compound, case, functional, W–O(hydroxo) bond length [angstrom], min. W–water bond length [angstrom], longest W–O(H2O) bond [angstrom]
aqueous-phase [W(OH)2(H2O)4]2+, spin-1 octahedral complex, B3LYP-D4/C-PCM with no outer waters, 1.910, 2.140, 2.227